First-principles data

With PBEsol ΔSCF on r²SCAN+rVV10 geometries, we obtain for an N atom (in CH5InN; bonded to 2 H and In; accepting an H bond from O) of the adsorbed product of the step O-InMe2* + NH3 → O-InMe(NH2)* + CH4 (earlier: InMe3 binds at O-H and loses Me as CH4) on (101) surface of α-cristobalite SiO2 with a single-silanol density of 4.9 nm⁻² (coverage 0.61 per nm²) (remark: its lab check passed, but had no case like this; the product may have lower forms) a N 1s BE (vs. E_vac of the adsorbate-free surface, one-point calibration to experiment) of 404.40 eV.
With r²SCAN ΔSCF on r²SCAN+rVV10 geometries, we obtain for an N atom (bonded to 2 C and Si, and to Ge of the surface; one of 2 alike) of intact adsorbed SiH(NMe2)3 on clean (100) surface of germanium with p(2×2) ordering of buckled dimers (coverage 0.78 per nm²) (remark: its lab check passed, but had no case like this) a N 1s BE (vs. E_vac of the adsorbate-free surface, one-point calibration to experiment) of 405.10 eV.